First-principles data

formula & symmetry & case & theory & r$_{min}$(O–Bi), charge state q = 0 [Å] & displacement of O from the lattice site in charge state 0 [Å] \\
\hline
rhombohedral Bi$_{2}$Te$_{3}$ & No. 166 & O$_{\mathrm{Te}}$, at the 6c lattice site, which has 3 bismuth and 2 tellurium atoms as neighbours (mean distance 3.36 Å) & DD-RSH-CAM & 2.29 & 1.22 \\